Calculated properties

HSE12s gives a (001)-oriented ordered Si$_{0.5}$Sn$_{0.5}$ surface [Fmmm] (H-terminated 5.5 Å slab) a theoretical E$_{gap}$ of 1.4 eV.

DFT (PBEsol) gives the (100) surface of Lu2TlF7 [Cmmm] (3.4 Å film) a theoretical E$_{gap}$ of 5.3 eV.

hybrid DFT (HSE06) gives a (001)-oriented Bi$_2$HgSn$_2$ surface [P-1] (5.7 Å slab) a theoretical E$_{gap}$ of 0.0 eV.

hybrid DFT (HSE06) gives BaGe$_2$YZn$_2$ [P-3m1] a theoretical E$_{gap}$ of 0.0 eV.

hybrid DFT (HSE06) predicts that the (100) surface of SrMgAgSn2 [I-4m2] (13.8 Å film) has a theoretical E$_{gap}$ of 0.0 eV.

hybrid DFT (HSE06) gives a (001)-oriented C$_3$Ta$_2$V$_2$ surface [C2/m] (5.0 Å slab) a theoretical E$_{gap}$ of 0.0 eV.

hybrid DFT (HSE06) predicts that a (11-20)-oriented AsPdY surface [P6$_3$mc] (4.3 Å slab) has a theoretical E$_{gap}$ of 1.5 eV.

HISS gives a (100)-cut slab of Ag$_3$Au$_4$Pd (thickness ≈ 10 Å, indexed as {110} in the underlying tetragonal cell, Cd substituted for the outermost Ag) a theoretical E$_{gap}$ of 0.0 eV.

DFT (LDA) gives Cr$_4$Sn [I4/m] a theoretical E$_{gap}$ of 0.0 eV.

sX-LDA gives CaLiSnTl [F-43m] (remark: doubtful: the gap is so narrow that the bands may be crossed or inverted) a theoretical E$_{gap}$ of 0.1 eV.

GW (G0W0 from r²SCAN) gives half-Heusler TiPtGe [F-43m] a theoretical E$_{gap}$ of 1.3 eV.

HISS predicts that ordered Cd$_{0.2}$Zn$_{0.8}$S$_{0.4}$Te$_{0.6}$ [Cm] has a theoretical E$_{gap}$ of 2.2 eV.